DFT results

HSE06 hybrid DFT predicts that a Ga substitutional on Al neighboring a Hf substitutional on Al in θ-Al₂O₃ (charge 0, spin 1/2, on the Al site with 4 O at a mean 1.77 Å and the Al site with 6 O at a mean 1.93 Å, about C1 symmetry, nucleus: O with 1 Al at 1.79 Å, 1 Ga at 1.87 Å and 1 Hf at 2.02 Å, 2.02 Å from the atom with the most spin) (remark: this charge is never the stable one) has a p-orbital spin population in the atom's PAW sphere of 0.061 electrons.
HSE06 hybrid DFT predicts that a Be substitutional on Al neighboring an Y substitutional on Al in aluminum nitride (AlN) (charge 0, spin 1/2, about C1 symmetry, nucleus: N with 1 Be at 1.83 Å, 2 Al at 1.92 to 1.94 Å and 1 Y at 2.19 Å, with the most spin) has a p-orbital spin population in the atom's PAW sphere of 0.454 electrons.
HSE06 hybrid DFT gives an Al substitutional on Si neighboring a S substitutional on O in quartz (SiO₂) (P3₂21) (charge +2, spin 1/2, about C1 symmetry, nucleus: O with 2 Si at 1.62 to 1.63 Å, 2.85 Å from the atom with the most spin) a p-orbital spin population in the atom's PAW sphere of 0.019 electrons.
HSE06 hybrid DFT gives Be on Si's site next to interstitial O in 4H-SiC (P63mc) (4H polytype, charge -1, spin 1/2, on the quasi-cubic site of Si, about Cs symmetry, nucleus: O with 1 C at 1.36 Å, 1 Si at 1.67 Å and 1 Be at 1.78 Å, part of the defect, 1.36 Å from the atom with the most spin) a p-orbital spin population in the atom's PAW sphere of 0.062 electrons.
HSE06 hybrid DFT gives a F substitutional on O neighboring a La substitutional on Hf in ordered Hf₀.₅Zr₀.₅O₂ (Pc) (polar orthorhombic phase, Hf and Zr in alternate (001) planes, charge +1, spin 1/2, on the O site with 1 Hf and 2 Zr at a mean 2.11 Å, about C1 symmetry, nucleus: O with 2 Hf at 2.03 to 2.15 Å and 1 Zr at 2.16 Å, 4.55 Å from the atom with the most spin) (remark: a lower, rearranged state exists) a p-orbital spin population in the atom's PAW sphere of 0.018 electrons.
HSE06 hybrid DFT predicts that a Ga substitutional on Mg neighboring a N substitutional on O in magnesium oxide (MgO) (charge -1, spin 1/2, about C4v symmetry, nucleus: O with 5 Mg at 1.97 to 2.08 Å, 2.49 Å from the atom with the most spin) (remark: this charge is never the stable one) has a p-orbital spin population in the atom's PAW sphere of 0.067 electrons.
HSE06 hybrid DFT predicts that a Rh substitutional on Ge in rutile GeO₂ (charge 0, spin 1/2, about D2h symmetry, nucleus: O with 2 Ge at 1.88 Å and 1 Rh at 1.93 Å, 1.93 Å from the atom with the most spin, mean of 2 alike) has a p-orbital spin population in the atom's PAW sphere of 0.070 electrons.
HSE06 hybrid DFT gives a Si substitutional on Zr neighboring a vacancy on the O sublattice in monoclinic ZrO₂ (P2₁/c) (charge +1, spin 1/2, on the O site with 3 Zr at a mean 2.09 Å, about C1 symmetry, nucleus: O with 4 Zr at 2.12 to 2.34 Å, 2.12 Å from the atom with the most spin) (remark: this charge is never the stable one) a p-orbital spin population in the atom's PAW sphere of 0.006 electrons.